α-cristobalite SiO2(101) with 4.9 single silanols per nm², etch step (*NH)3SiF + HF(g) + H2O(g) → (*NH)2SiF2 + *NH2 + H2O(g) (HF breaking the Si-N back bond, with H2O as the proton's relay; NH in place of three of the site's O neighbours), 1.63 nm² cell by RPBE//r2SCAN+rVV10 (remark: not checked against measurements) -> coadsorption energy of the two molecules before reaction (negative = bound) -0.70 eV, overall reaction energy at the most favorable site found, separated reactants to separated products -0.31 eV, ΔE from separated reactants to adsorbed products, prior to desorption -0.38 eV